{"formula": "α-quartz SiO2", "sg": "P3221", "case": "interstitial B, net spin 0 μB at charge +3 and 1 μB at charge +2", "xc": "r2SCAN", "remark": "one charge is never the lowest (negative U); an unsure charge correction; one vibration describes it poorly; such values missed their lab check", "Huang–Rhys factor S for relaxation in charge state +3 from the geometry of charge state +2": 50, "effective vibrational energy ħΩ of the charge +3 state along the +3/+2 configuration coordinate [meV]": 64, "effective vibrational energy ħΩ of the charge +2 state along the +3/+2 configuration coordinate [meV]": 45}
{"formula": "β-Si3N4", "sg": "P63/m", "case": "interstitial H next to interstitial H, net spin 0 μB at charge +2 and 1 μB at charge +1", "xc": "HISS", "remark": "one charge is never the lowest (negative U); the pair isn't bound at some charges; one vibration describes it poorly; from an extrapolated curve; such values missed their lab check", "Huang–Rhys factor S for relaxation in charge state +1 from the geometry of charge state +2": 28}
{"formula": "InGaZnO4", "sg": "#10", "case": "Zn_Ga–Vac_Ga complex, with its cations ordered, net spin 1 μB at charge -1 and 0 μB at charge -2", "xc": "DD-r2SCAN", "remark": "one charge is never the lowest (negative U); the spin is unsure; the pair isn't bound at some charges; one vibration describes it poorly; such values missed their lab check", "Huang–Rhys factor S for relaxation in charge state -1 from the geometry of charge state -2": 78, "effective vibrational energy ħΩ of the charge -1 state along the -1/-2 configuration coordinate [meV]": 19, "Huang–Rhys factor S for relaxation in charge state -2 from the geometry of charge state -1": 80, "effective vibrational energy ħΩ of the charge -2 state along the -1/-2 configuration coordinate [meV]": 18, "free-to-bound emission linewidth at 0 K (hole capture in charge state -2) [eV]": 0.44}
{"formula": "hexagonal La2O3", "sg": "P-3m1", "case": "Co on La's site, net spin 3 μB at charge -1 and 2 μB at charge -2, in a metastable form at charge -2", "xc": "HSE06", "remark": "it has rearranged away from the named sites; one vibration describes it poorly; such values missed their lab check", "Huang–Rhys factor S for relaxation in charge state -1 from the geometry of charge state -2": 45, "effective vibrational energy ħΩ of the charge -1 state along the -1/-2 configuration coordinate [meV]": 34, "effective vibrational energy ħΩ of the charge -2 state along the -1/-2 configuration coordinate [meV]": 18}